DFT (PBE) gives Co3Fe (No. 221) an electronic density of states near the Fermi level (within about 0.4 eV) of 1.113 states/eV per atom, a spin polarisation in the vicinity of the Fermi level of -53.58 %, a G_VRH of 86.23 GPa, a Young's modulus (Voigt–Reuss–Hill average) of 226.4 GPa, an elastic stiffness coefficient c11 of 264.3 GPa and an elastic stiffness coefficient c12 of 170.2 GPa.
DFT (PBE) gives Al4P2AsSb (No. 160) an a of 4.057 Å and a unit cell dimension c of 39.88 Å.
DFT (PBE) gives WTi3O8 (No. 65) an a of 6.596 Å, a unit cell dimension b of 6.719 Å and a unit cell dimension c of 5.912 Å.
PET-MAD-S 1.6 (machine-learned potential) predicts that InGa2N3 (Cmc21) has an atomic volume of 12.6 Å³/atom.
PBEsol+D3 gives barium tetrafluorostannate (No. 129) a directionally averaged hole effective mass (harmonic mean) of 2.277 m0.
rev-vdW-DF2 predicts that a 2D form of BiSbSeTe2 (No. 12) (2-layer slab) has an EA of 4.76 eV.
DFT-LDA gives the (11-20) wurtzite gallium arsenide surface (8.0 Å thick layer) an EA of 4.08 eV. Measurements on GaAs (F-43m) find an electron affinity of 4.07 eV (300 K).
DFT (PBEsol) predicts that the (111) surface of Mn3Ge (Pm-3m) (8.3 Å film) (remark: doubtful) has an electronic density of states near the Fermi level (within about 0.2 eV) of 1.276 states/eV per atom and a spin polarisation in the vicinity of the Fermi level of 9.99 %.
DFT (PBEsol) gives the (001) zirconium disulfide surface (No. 14) (12.4 Å thick layer) an average nearest-neighbor distance of 2.474 Å, a slab thickness between the outermost nuclei of 11.73 Å and a shortest interatomic distance of 2.351 Å.
DFT-LDA gives a neutral indium antisite on the aluminum site (In(Al)) in In2GaAlO6 (No. 146) (40-atom supercell, elemental reference states) (remark: doubtful: it includes the strain energy of another functional's geometry) a formation energy of 3.39 eV.
DFT (PBE) predicts that Cd2HfO4 (No. 55) has an enthalpy of formation of -2.07 eV atom⁻¹.
DFT (PBE) predicts that Cs2PbSnBr5Cl (Amm2) has an enthalpy of formation of -1.41 eV atom⁻¹.